Relaxed structures from a DFT study of the As vacancy at the Ga core of the Frank partial of vacancy type in GaAs (F-43m)

They can include metastable forms and reference structures, such as a clean host or a free molecule. Learned potentials proposed many of the starting structures, and made any amorphous part.

The defect in the dipole's cell (As307Ga308, charge +3), relaxed in r2SCAN:
615
Lattice="21.3215 -21.2769 -1.8854 20.0624 21.2769 1.9412 0 0 16.0337" pbc="T T T"
As 23.964 -11.885 0.048
Ga 26.284 -11.066 0.026
As 26.281 -8.595 0.03
Ga 21.677 -7.777 0.043
Ga 28.532 -7.642 0.009
As 33.076 -7.449 0.029
Ga 7.864 -6.642 0.043
Ga 35.286 -6.257 0.049
As 21.67 -5.326 0.046
As 28.514 -5.175 -0.001
Ga 23.961 -4.586 -0.013
As 7.914 -4.174 0.031
As 35.294 -3.729 0.042
Ga 10.276 -3.62 -0.032
Ga 3.358 -2.96 0.03
As 24.03 -2.144 0.044
As 3.503 -0.476 0.042
As 37.731 -0.351 0.046
As 19.116 -18.341 0.091
Ga 21.504 -17.584 0.093
As 21.586 -15.121 0.071
Ga 23.943 -14.351 0.058
Ga 16.948 -14.107 0.076
As 16.993 -11.642 0.069
Ga 19.338 -10.961 0.062
Ga 12.427 -10.405 0.077
As 19.36 -8.509 0.059
As 12.441 -7.951 0.089
Ga 14.806 -7.391 0.058
As 14.838 -4.96 0.06
Ga 17.179 -4.327 0.065
Ga 30.58 -3.87 0.093
Ga 37.66 -2.845 0.052
As 17.235 -1.909 0.088
Ga 19.54 -1.165 0.066
Ga 12.696 -0.591 0.094
Ga 14.947 2.126 0.216
As 12.596 1.741 0.871
Ga 9.468 7.562 1.783
As 7.36 6.178 1.937
As 14.089 7.662 1.922
As 9.533 10.028 1.876
As 16.306 11.03 1.949
Ga 11.685 11.33 1.909
Ga 27.459 -14.307 2.033
As 27.47 -11.798 2.038
Ga 29.679 -10.642 2.013
As 29.763 -8.159 2.029
Ga 25.097 -7.864 2.038
Ga 31.903 -6.801 2.04
As 25.008 -5.388 2.041
Ga 27.314 -4.871 2.022
As 31.941 -4.271 2.042
As 4.507 -3.839 2.032
Ga 6.895 -3.17 2.034
Ga 34.115 -2.906 2.047
Ga 22.947 -1.213 2.049
As 7.176 -0.657 2.023
As 34.12 -0.303 2.04
Ga 4.818 0.311 2.021
Ga 31.943 0.956 2.027
As 22.949 1.192 2.044
Ga 25.238 1.943 2.031
As 4.972 2.813 2.01
As 32.162 3.451 2.02
Ga 7.377 3.596 2.018
Ga 34.551 4.03 2.023
As 25.306 4.344 2.022
As 18.531 4.529 2.043
Ga 27.651 4.916 2.019
Ga 20.815 5.31 2.025
As 34.65 6.514 2.012
As 27.727 7.347 2.004
As 20.843 7.745 1.992
Ga 30.105 7.861 2.007
Ga 23.157 8.48 1.996
Ga 16.334 8.588 1.962
As 30.122 10.316 1.999
As 23.188 10.92 1.981
Ga 25.527 11.602 1.988
Ga 18.613 11.868 1.963
As 25.563 14.048 1.977
As 18.639 14.323 1.954
Ga 20.981 15.102 1.966
As 21.048 17.561 1.958
As 22.687 -18.41 2.102
Ga 17.954 -17.489 2.094
As 25.119 -15.155 2.066
As 18.063 -15.014 2.08
Ga 20.424 -14.291 2.077
As 20.464 -11.829 2.067
As 13.543 -11.338 2.07
Ga 22.798 -11.084 2.055
Ga 15.895 -10.719 2.073
As 22.791 -8.625 2.052
As 15.913 -8.269 2.074
As 8.957 -7.57 2.054
Ga 18.257 -7.629 2.067
Ga 11.305 -6.964 2.063
As 18.279 -5.19 2.071
As 11.32 -4.481 2.069
Ga 20.585 -4.461 2.059
Ga 13.726 -4.113 2.066
As 20.668 -2.025 2.062
As 13.7 -1.717 2.074
Ga 16.072 -1.07 2.08
Ga 38.97 0.459 2.051
As 16.25 1.321 2.091
Ga 18.511 2.103 2.062
Ga 13.989 5.268 2.126
As 11.566 4.747 2.538
As 12.741 1.501 3.386
As 10.848 6.888 3.66
Ga 12.895 8.283 3.905
As 12.89 10.719 3.922
As 15.151 14.255 3.943
As 17.509 17.6 3.948
As 19.98 20.874 3.949
Ga 26.272 -11.063 4.044
As 26.273 -8.588 4.046
As 12.445 -7.937 4.044
Ga 28.505 -7.596 4.017
As 33.081 -7.464 4.044
Ga 30.588 -3.863 3.993
Ga 3.359 -2.964 4.028
As 3.508 -0.48 4
Ga 1.173 0.393 3.996
Ga 35.396 0.535 4.047
As 26.448 1.138 4.005
Ga 15.034 2.119 4.027
As 8.555 2.609 4.046
As 35.63 3.057 4.033
Ga 3.755 3.643 3.996
As 28.741 4.103 4.045
As 21.91 4.46 4.038
Ga 31.132 4.475 4.035
Ga 24.216 5.192 4.038
Ga 17.424 5.353 4.046
As 31.214 6.93 4.015
Ga 33.578 7.481 4.018
As 24.274 7.617 3.999
As 17.436 7.785 3.986
Ga 26.612 8.273 3.985
Ga 19.731 8.59 3.997
As 26.642 10.704 3.985
As 19.748 11.036 3.974
Ga 29.015 11.25 3.998
Ga 15.133 11.775 3.952
Ga 22.075 11.795 3.982
As 22.121 14.25 3.972
Ga 24.475 14.965 3.983
Ga 17.474 15.132 3.956
Ga 19.882 18.398 3.958
As 19.119 -18.341 4.102
Ga 21.506 -17.587 4.107
As 21.584 -15.123 4.084
Ga 23.94 -14.354 4.074
Ga 16.953 -14.103 4.083
As 23.957 -11.885 4.063
As 16.998 -11.64 4.075
Ga 19.342 -10.959 4.074
Ga 12.436 -10.39 4.059
As 19.363 -8.507 4.071
Ga 21.681 -7.777 4.068
Ga 14.807 -7.37 4.084
Ga 7.857 -6.638 4.058
Ga 35.288 -6.259 4.059
As 21.674 -5.327 4.067
As 28.501 -5.134 4.054
As 14.83 -4.933 4.093
Ga 23.966 -4.586 4.102
Ga 17.176 -4.323 4.077
As 7.899 -4.167 4.063
As 35.294 -3.73 4.056
Ga 37.659 -2.844 4.065
As 24.027 -2.144 4.053
As 17.235 -1.905 4.067
Ga 19.539 -1.159 4.058
Ga 12.703 -0.785 4.135
As 37.73 -0.349 4.055
Ga 8.247 0.106 4.147
As 30.584 0.533 4.073
As 19.548 1.268 4.094
Ga 21.835 2.035 4.066
As 15.165 4.511 4.087
Ga 10.265 -3.644 4.176
Ga 11.024 3.092 4.253
Ga 29.756 -1.66 4.447
Ga 26.114 -1.121 4.512
As 10.351 -1.225 4.815
Ga 28.647 1.832 4.851
Ga 9.557 7.316 5.784
As 9.598 9.877 5.831
Ga 29.705 -10.677 5.947
As 7.348 6.14 5.899
As 13.991 7.532 5.938
Ga 11.684 11.306 5.926
Ga 27.493 -14.326 6.046
As 27.484 -11.813 6.035
As 29.766 -8.179 5.999
Ga 31.89 -6.79 6.035
As 31.896 -4.258 6.035
As 4.47 -3.855 6.042
Ga 4.67 0.332 6.03
As 22.951 1.172 6.049
Ga 25.23 1.924 6.038
As 4.955 2.815 6
As 32.177 3.448 6.042
Ga 7.377 3.589 6.018
Ga 34.557 4.041 6.038
As 25.354 4.344 6.021
Ga 27.684 5.067 6.024
Ga 20.799 5.302 6.044
As 34.657 6.521 6.027
As 27.714 7.459 6.011
As 20.855 7.739 5.998
Ga 30.11 7.888 6.012
Ga 16.247 8.521 5.98
Ga 23.167 8.48 6.001
As 30.133 10.337 6.005
As 23.189 10.919 5.988
As 16.282 10.984 5.962
Ga 25.533 11.583 5.995
Ga 18.593 11.845 5.975
As 25.562 14.034 5.989
As 18.629 14.307 5.964
Ga 20.974 15.093 5.972
As 21.047 17.555 5.963
As 22.699 -18.409 6.115
Ga 17.957 -17.483 6.103
As 25.138 -15.155 6.075
As 18.067 -15.005 6.09
Ga 20.426 -14.281 6.086
As 20.474 -11.816 6.078
As 13.537 -11.309 6.078
Ga 22.807 -11.058 6.068
Ga 15.897 -10.727 6.08
As 22.828 -8.596 6.067
As 15.916 -8.283 6.077
Ga 25.135 -7.798 6.059
As 8.972 -7.574 6.06
Ga 18.256 -7.631 6.078
Ga 11.355 -7.092 6.076
As 25.131 -5.337 6.076
As 18.273 -5.195 6.08
As 11.407 -4.665 6.083
Ga 20.578 -4.466 6.077
Ga 27.363 -4.399 6.074
Ga 13.738 -4.008 6.101
Ga 6.836 -3.172 6.064
Ga 34.094 -2.924 6.055
As 20.627 -2.031 6.077
As 27.762 -1.971 6.07
As 13.851 -1.565 6.142
Ga 22.916 -1.25 6.09
Ga 16.196 -1.027 6.089
As 6.926 -0.642 6.083
As 34.156 -0.315 6.056
Ga 38.981 0.457 6.061
Ga 32 0.932 6.072
As 16.048 1.375 6.135
Ga 18.374 2.119 6.084
As 18.503 4.541 6.07
Ga 13.893 5.082 6.073
As 12.107 3.438 6.385
As 10.381 -1.19 7.341
Ga 28.633 1.841 7.317
As 10.705 6.864 7.841
Ga 12.827 8.204 7.935
As 12.874 10.669 7.935
Ga 26.285 -11.059 8.046
Ga 28.531 -7.631 8.026
As 33.069 -7.445 8.046
As 28.513 -5.212 8.037
As 7.914 -4.174 8.048
Ga 30.563 -3.906 8.044
Ga 10.276 -3.62 7.985
Ga 3.358 -2.961 8.047
Ga 8.333 0.201 7.963
Ga 1.172 0.395 8.036
As 26.41 1.173 8.042
As 8.587 2.817 8.046
As 35.637 3.058 8.041
Ga 3.775 3.644 8.005
As 28.749 4.138 8.017
As 21.92 4.455 8.039
Ga 31.138 4.511 8.025
Ga 24.221 5.192 8.013
As 31.217 6.958 8.019
Ga 33.581 7.507 8.024
As 24.273 7.618 8.009
As 17.444 7.785 7.981
Ga 26.611 8.276 8.031
Ga 19.738 8.587 7.992
As 26.639 10.705 8.011
As 19.748 11.033 7.981
Ga 29.01 11.25 8.008
Ga 15.112 11.76 7.957
Ga 22.075 11.789 7.99
As 15.145 14.248 7.953
As 22.112 14.242 7.98
Ga 24.462 14.954 7.987
Ga 17.47 15.129 7.964
As 17.512 17.6 7.958
Ga 19.889 18.401 7.966
As 20.007 20.878 7.957
As 19.119 -18.339 8.108
Ga 21.506 -17.581 8.11
As 21.588 -15.119 8.089
Ga 23.943 -14.348 8.076
Ga 16.959 -14.092 8.094
As 23.967 -11.881 8.067
As 17.003 -11.63 8.087
Ga 19.347 -10.95 8.082
Ga 12.431 -10.397 8.094
As 26.289 -8.595 8.053
As 19.373 -8.498 8.079
As 12.443 -7.945 8.107
Ga 21.691 -7.761 8.072
Ga 14.809 -7.387 8.077
Ga 7.864 -6.643 8.06
Ga 35.28 -6.254 8.067
As 21.696 -5.312 8.073
As 14.839 -4.956 8.078
Ga 23.986 -4.547 8.074
Ga 17.178 -4.324 8.086
As 35.284 -3.725 8.067
Ga 37.653 -2.844 8.072
As 24.109 -2.111 8.057
As 17.234 -1.906 8.109
Ga 19.539 -1.162 8.098
Ga 26.36 -1.195 8.107
Ga 12.696 -0.592 8.11
As 3.504 -0.476 8.059
As 37.731 -0.35 8.067
As 30.572 0.529 8.059
Ga 35.397 0.534 8.066
As 19.565 1.264 8.052
Ga 21.857 2.027 8.056
As 15.106 4.53 8.118
Ga 17.381 5.357 8.08
Ga 29.636 -1.676 8.198
Ga 14.95 2.126 8.235
Ga 10.725 4.351 8.162
As 12.598 1.741 8.887
Ga 9.465 7.57 9.795
As 14.088 7.664 9.941
As 9.526 10.037 9.886
Ga 11.68 11.334 9.925
Ga 27.459 -14.304 10.05
Ga 29.68 -10.635 10.03
As 29.761 -8.163 10.046
Ga 27.4 -4.413 10.042
As 4.507 -3.84 10.049
As 27.744 -1.975 10.047
As 7.176 -0.657 10.04
Ga 4.819 0.312 10.037
Ga 31.937 1.045 10.046
Ga 25.278 1.976 10.05
As 4.972 2.814 10.027
As 32.183 3.513 10.037
Ga 7.377 3.598 10.034
Ga 34.572 4.056 10.04
As 25.305 4.373 10.04
Ga 27.649 4.943 10.036
Ga 20.82 5.31 10.043
As 7.36 6.18 9.953
As 34.664 6.534 10.029
As 27.729 7.369 10.021
As 20.845 7.745 10.009
Ga 30.106 7.88 10.024
Ga 23.16 8.476 10.013
Ga 16.335 8.589 9.979
As 30.125 10.33 10.016
As 23.19 10.917 9.998
As 16.305 11.031 9.967
Ga 25.528 11.603 10.005
Ga 18.613 11.868 9.981
As 25.563 14.048 9.994
As 18.638 14.323 9.972
Ga 20.981 15.101 9.983
As 21.049 17.56 9.976
As 22.687 -18.41 10.119
Ga 17.959 -17.483 10.11
As 25.12 -15.154 10.083
As 18.071 -15.006 10.097
Ga 20.431 -14.279 10.094
As 20.479 -11.815 10.084
As 27.473 -11.798 10.055
As 13.549 -11.329 10.087
Ga 22.813 -11.056 10.072
Ga 15.901 -10.712 10.09
As 22.834 -8.594 10.07
As 15.918 -8.263 10.091
Ga 25.14 -7.785 10.056
As 8.957 -7.567 10.072
Ga 18.262 -7.622 10.084
Ga 11.305 -6.962 10.081
Ga 31.892 -6.793 10.056
As 25.145 -5.326 10.058
As 18.284 -5.185 10.088
As 11.319 -4.48 10.087
Ga 20.59 -4.453 10.077
As 31.899 -4.268 10.058
Ga 13.724 -4.111 10.083
Ga 6.895 -3.171 10.051
Ga 34.075 -2.91 10.064
As 20.687 -2.017 10.079
As 13.698 -1.716 10.092
Ga 22.986 -1.239 10.066
Ga 16.069 -1.067 10.098
As 34.095 -0.285 10.057
Ga 38.973 0.459 10.068
As 22.984 1.184 10.062
As 16.255 1.322 10.109
Ga 18.518 2.103 10.079
As 18.535 4.53 10.06
Ga 13.987 5.27 10.144
As 11.564 4.753 10.555
As 12.741 1.503 11.402
As 10.843 6.896 11.675
Ga 29.637 -1.675 11.886
Ga 12.892 8.288 11.922
As 12.885 10.725 11.939
Ga 28.508 -7.599 12.04
Ga 23.99 -4.549 12.05
Ga 3.359 -2.964 12.045
Ga 26.365 -1.203 12
As 3.509 -0.48 12.017
Ga 1.174 0.394 12.012
As 30.574 0.528 12.034
Ga 35.397 0.536 12.048
Ga 15.034 2.12 12.042
As 35.637 3.062 12.046
Ga 3.755 3.644 12.013
Ga 31.138 4.509 12.047
As 31.218 6.956 12.033
Ga 33.585 7.493 12.036
As 24.275 7.62 12.022
As 17.436 7.785 12.003
Ga 26.613 8.279 12.006
Ga 19.732 8.59 12.013
As 26.643 10.709 12.004
As 19.748 11.036 11.991
Ga 29.016 11.253 12.018
Ga 15.13 11.777 11.968
Ga 22.076 11.793 12
As 22.122 14.249 11.989
As 15.146 14.256 11.96
Ga 24.475 14.965 12
Ga 17.47 15.131 11.973
As 17.505 17.6 11.966
Ga 19.88 18.398 11.974
As 19.981 20.874 11.965
As 19.119 -18.341 12.118
Ga 21.506 -17.586 12.123
As 21.585 -15.122 12.101
Ga 23.94 -14.352 12.09
Ga 16.955 -14.1 12.098
As 23.959 -11.884 12.078
As 17.002 -11.637 12.091
Ga 26.272 -11.06 12.059
Ga 19.346 -10.953 12.088
Ga 12.436 -10.389 12.077
As 26.28 -8.593 12.058
As 19.374 -8.501 12.085
As 12.444 -7.937 12.061
Ga 21.693 -7.764 12.072
As 33.073 -7.456 12.062
Ga 14.806 -7.369 12.1
Ga 7.857 -6.638 12.077
Ga 35.281 -6.255 12.075
As 21.698 -5.315 12.074
As 28.499 -5.191 12.056
As 14.829 -4.932 12.11
Ga 17.174 -4.322 12.09
As 7.899 -4.167 12.08
Ga 30.559 -3.903 12.069
As 35.282 -3.726 12.067
Ga 37.651 -2.843 12.08
As 24.112 -2.114 12.07
As 17.235 -1.903 12.081
Ga 19.539 -1.156 12.062
As 37.73 -0.348 12.069
As 26.408 1.166 12.055
As 19.559 1.269 12.11
Ga 21.853 2.029 12.067
As 8.554 2.61 12.062
As 28.75 4.131 12.054
As 15.166 4.512 12.103
As 21.913 4.457 12.055
Ga 24.216 5.194 12.062
Ga 17.425 5.354 12.061
Ga 10.265 -3.643 12.193
Ga 12.702 -0.783 12.152
Ga 8.247 0.107 12.164
Ga 11.023 3.096 12.268
As 10.351 -1.225 12.833
Ga 28.632 1.838 12.772
Ga 9.556 7.32 13.804
As 7.349 6.141 13.916
As 9.594 9.881 13.851
Ga 11.679 11.312 13.944
Ga 29.708 -10.682 13.978
As 29.769 -8.185 14.021
As 25.13 -5.34 14.049
Ga 27.361 -4.402 14.036
As 27.761 -1.975 14.04
Ga 22.918 -1.251 14.04
Ga 4.67 0.333 14.047
Ga 32.001 0.931 14.023
As 4.956 2.816 14.016
As 32.177 3.448 14.034
Ga 7.377 3.59 14.035
Ga 34.557 4.042 14.047
Ga 27.684 5.066 14.042
As 34.659 6.522 14.042
As 13.99 7.533 13.953
As 27.715 7.458 14.03
As 20.855 7.739 14.015
Ga 30.11 7.888 14.035
Ga 16.246 8.521 13.996
Ga 23.167 8.48 14.022
As 30.133 10.337 14.026
As 23.189 10.919 14.007
As 16.281 10.984 13.977
Ga 25.533 11.583 14.015
Ga 18.592 11.845 13.991
As 25.562 14.034 14.008
As 18.628 14.306 13.979
Ga 20.973 15.093 13.988
As 21.047 17.555 13.978
As 22.698 -18.409 14.131
Ga 17.953 -17.484 14.118
As 25.138 -15.156 14.09
As 18.064 -15.008 14.106
Ga 20.425 -14.282 14.102
Ga 27.493 -14.328 14.063
As 20.473 -11.818 14.093
As 27.485 -11.814 14.051
As 13.533 -11.318 14.094
Ga 22.805 -11.06 14.082
Ga 15.893 -10.732 14.095
As 22.827 -8.597 14.077
As 15.914 -8.288 14.092
Ga 25.134 -7.8 14.06
As 8.971 -7.576 14.078
Ga 18.254 -7.633 14.088
Ga 11.354 -7.093 14.094
Ga 31.887 -6.788 14.059
As 18.271 -5.197 14.09
As 11.406 -4.666 14.1
Ga 20.576 -4.468 14.07
As 31.889 -4.252 14.08
Ga 13.738 -4.009 14.117
As 4.47 -3.854 14.058
Ga 6.836 -3.171 14.081
Ga 34.091 -2.922 14.072
As 20.629 -2.033 14.077
Ga 16.195 -1.027 14.103
As 6.926 -0.641 14.1
As 34.157 -0.315 14.059
Ga 38.981 0.457 14.074
As 22.951 1.171 14.07
As 16.047 1.375 14.149
Ga 25.23 1.924 14.058
Ga 18.373 2.118 14.093
As 25.354 4.344 14.052
As 18.502 4.541 14.086
Ga 13.892 5.083 14.088
Ga 20.799 5.302 14.057
As 13.85 -1.565 14.159
As 12.107 3.439 14.399
Ga 28.648 1.83 15.238
As 10.381 -1.19 15.359
Ga 26.112 -1.121 15.595
Ga 29.747 -1.669 15.663
As 10.705 6.862 15.859
As 12.874 10.668 15.95
Ga 8.333 0.201 15.981
As 30.584 0.526 16.017
Ga 3.775 3.643 16.022
As 28.741 4.107 16.027
Ga 31.133 4.477 16.037
Ga 24.221 5.19 16.035
As 31.213 6.932 16.036
Ga 33.574 7.495 16.041
As 24.272 7.616 16.031
As 17.443 7.785 15.997
Ga 12.826 8.203 15.951
Ga 19.737 8.587 16.008
As 26.639 10.7 16.03
As 19.748 11.033 15.997
Ga 29.01 11.247 16.028
Ga 15.112 11.76 15.972
Ga 22.073 11.791 16.007
As 15.145 14.248 15.966
As 22.112 14.243 15.997
Ga 24.461 14.955 16.004
Ga 17.47 15.129 15.979
As 17.512 17.6 15.97
Ga 19.889 18.401 15.981
As 20.006 20.878 15.972
Ga 1.171 0.395 16.052
Ga 35.398 0.534 16.068
As 26.448 1.141 16.091
As 19.554 1.262 16.067
Ga 21.839 2.032 16.056
As 8.587 2.817 16.062
As 35.631 3.056 16.054
As 15.105 4.529 16.133
As 21.918 4.457 16.055
Ga 17.379 5.356 16.095
Ga 26.611 8.27 16.051
Ga 10.726 4.348 16.179
